Calculated properties

LAK on r2SCAN geometries run on amorphous In-Ga-Zn oxide (In:Ga:Zn = 5:1:3), In atom (neighbours O at 2.04, 2.07, 2.12 and 2.17 Å; nearest metal Zn at 2.95 Å; 2.57 Å from the defect) at an O vacancy (charge +1; the missing O was bonded to 4 In; nearest metals In at 2.0 Å, In at 2.3 Å, In at 2.4 Å, In at 2.6 Å and In at 3.7 Å) (remark: not checked against measurements; a learned potential made the glass; it may ionize in a larger cell; the isotropic part lacks core polarization; this form is never the stable one in HSE06) finished: isotropic ¹¹⁵In HFCC = 38.2 MHz, smallest-magnitude principal value of the ¹¹⁵In hyperfine tensor = 36.3 MHz, middle eigenvalue of the In-115 hyperfine matrix (ordered by magnitude) = 36.7 MHz, principal ¹¹⁵In hyperfine coupling constant of greatest magnitude = 41.7 MHz
r2SCAN-D4//ωB97X-D3(BJ) run on dissociative ionization of gaseous WOCl₄(OH₂) into WCl₄(OH₂) + O⁺ + 2 e⁻ by electron impact (remark: not checked against measurements) finished: thermodynamic threshold (T = 0 K) = 19.99 eV
PBE0-D3(BJ)/SMD//B3LYP-D4 run on aqueous cleavage of the B-N bond of B(OH)2-NHBH2 (a cluster model of boron nitride) by acid hydrolysis with H3O⁺, associative pathway, 3 additional explicit waters, etchant concentration 1 mol/L (remark: this method missed its lab check; the change with temperature is unreliable; probably too high, as the hydronium must stay beside the bond) finished: lg(k/s⁻¹) per bond from Eyring theory at 80 °C and c(etchant) = 1 mol/L = -3.4, lg(k/s⁻¹) per bond from Eyring theory at 160 °C and c(etchant) = 1 mol/L = -2.2
HSE06 run on diamond cubic elemental silicon, zinc-oxygen pair (Zn_Si–Oᵢ), ground-state configuration in each charge state finished: (0/-1) charge transition level above the VBM at +1.5% hydrostatic volume change = 0.906 eV, charge transition level ε(0/-1) relative to the VBM at +2% biaxial strain in the (001) plane, most favorable defect orientation = 0.782 eV, (0/-1) charge transition level above the VBM at +1% strain under uniaxial stress along [110], most favorable defect orientation = 0.887 eV